MoPt2-type Pt<sub>2</sub>W was studied in r²SCAN with the RPA's correction, where its mean energy of a vacancy set including the random-phase approximation correction equals 2.33 eV. Within r2SCAN meta-GGA, a dilute Ga dopant in BCo<sub>6</sub>Si<sub>2</sub> [P-62m, No. 189] is found to have a dissolution energy of gallium of -0.12 eV, an enthalpy of dissolution per Ga atom at saturation of 0.26 eV and a V(cell with one Ga solute) − V(pristine cell) of 3.3 Å^3. Within r2SCAN meta-GGA, HHf<sub>12</sub>Mg<sub>4</sub>N<sub>15</sub> [I4/mmm, No. 139] (ISPIN = 1) is found to have a computed energy band gap of 0.00 eV. Within r2SCAN meta-GGA, Na2Ba6Ni [Fm-3m] is found to have an elongation of the crystal's equilibrium form of 1, a particle flatness (Wulff model) of 1, an area-averaged γ of the equilibrium crystal shape (ECS) of 0.263 J/m^2, an E<sub>form</sub> (5 nm NP) of 0.115 eV atom⁻¹ and a degree of sphericity of the equilibrium crystal habit of 0.92. The (102) surface plane of AgBHg<sub>2</sub>S<sub>4</sub> [I-42m, No. 121] was studied in r2SCAN meta-GGA, where its γ<sub>surf</sub> equals 0.26 J/m^2. AgMg2GaS4 [I-42m] was studied in r2SCAN meta-GGA, where its STH level depth equals 0.50 eV and its hole self-trapping energy equals 0.17 eV. Sc2BC2 [I4/mmm] was studied in DFT (PBEsol), where its mass density equals 3.59 g cm⁻³, its decomposition energy (negative if stable) equals 29 meV atom⁻¹ and its Fermi-level density of states equals 0.36 per eV per atom. Ga27As26N [P1] was studied in HSEsol, where its volume equals 21.8 A^3/atom. Within r²SCAN0, of the electrons alone, at long wavelengths, Sr6HfO8 [Fm-3m] is found to have a refractive index (RI) of 1.758 and an optical birefringence of 0.000. AlInO<sub>3</sub> [P6<sub>3</sub>/mmc, No. 194] was studied in r2SCAN meta-GGA, where its elongation of the crystal's equilibrium form equals 1.7, its particle flatness (Wulff model) equals 1, its relative area of the most exposed facet family in the Wulff construction equals 46 %, its area-averaged γ of the equilibrium crystal shape (ECS) equals 1.378 J/m^2, its E<sub>form</sub> (5 nm NP) equals -2.423 eV atom⁻¹ and its degree of sphericity of the equilibrium crystal habit equals 0.90. zvyagintsevite (PbPd<sub>3</sub>) was studied in r²SCAN with the RPA's correction, where its mean energy of a vacancy set including the random-phase approximation correction equals 1.64 eV. CdInPS [R3m, No. 160] (start: r²SCAN) was studied in GW (G0W0@r²SCAN), where its computed energy band gap equals 1.64 eV. Ge<sub>3</sub>Sb<sub>3</sub>Sc<sub>10</sub> [Amm2, No. 38] was studied in r²SCAN+rVV10, where its magnetic moment equals 0.00 Bohr magnetons per atom. AlSe [R3m] was studied in r2SCAN meta-GGA, where its mass density equals 3.38 g cm⁻³, its decomposition energy (negative if stable) equals 2 meV atom⁻¹ and its E<sub>coh</sub> equals 3.90 eV atom⁻¹. Within derived from HSE06, and from the study of self-trapping (r²SCAN, with the carrier's self-interaction removed), with any spin-orbit correction, GaMg<sub>2</sub>N<sub>4</sub>P [Pc, No. 7] is found to have a computed band gap (including any spin-orbit correction) minus the self-trapped hole level depth of 4.14 eV. Within r2SCAN meta-GGA, the (010) surface of Fe5Pt6Al [Cmmm] is found to have a γ<sub>surf</sub> of 2.19 J/m^2.